Simulation summary

Task: estimate the DFT-PBE result for the (10-11) surface plane of Ti3O2 in R-3c, #167 (film 4.2 angstroms in thickness) (remark: doubtful: it includes the strain energy of another functional's geometry).
Answer: surface energy 1.59 J/m²

Q: What does AM05 give for the (100) surface of PtPdSi2 in Pmn21 (8.8 Å film) (remark: doubtful: it includes the strain energy of another functional's geometry)?
A: The surface energy is 1.64 J/m².

Q: What does DFT-PBEsol give for the (110) surface of zinc-blende GaAs in F-43m (10.0 Å film)?
A: The surface energy is 0.69 J/m².
Experimentally, it has a surface energy of 0.73 J/m² (single crystal, (110) face, indentation bend fracture).

Q: What does LAK give for the (11-20) surface plane of In5As4Sb in R3m, #160 (film 8.7 angstroms in thickness) (remark: doubtful: it includes the strain energy of another functional's geometry)?
A: The surface energy is 0.49 J/m².